Crystal; Symmetry; Functional; Absorption of a small sphere in water (400 to 700 nm) [μm²/μm³]; Absorption of a small sphere in water (700 to 1350 nm) [μm²/μm³]
TiPt5Sb (titanium platinum antimonide); #123; r2SCAN; 8.0; 2.4
Ti2PTe; #160; r2SCAN; 14; 7.5
Ti8Ni3Ru intermetallic; #123; r2SCAN; 12; 4.4
La4P2Cl3; P-3m1; r²SCAN+rVV10; 13; 28
Cu2YLaGeSi; #156; r2SCAN; 18; 4.7
Sc2AuAl intermetallic; #123; r2SCAN; 19; 7.5
Ni12SiB5; #71; r2SCAN; 19; 4.6
Al2Sc6CO; #225; r2SCAN; 13; 3.3
Hf2MoAl intermetallic; #225; r2SCAN; 10; 3.3
CaMgZn11 intermetallic; #12; r2SCAN; 8.5; 2.6
Ca2Cu7Al3 intermetallic; #10; r2SCAN; 30; 2.7
HfSi2 (hafnium silicide); #180; r2SCAN; 10; 5.9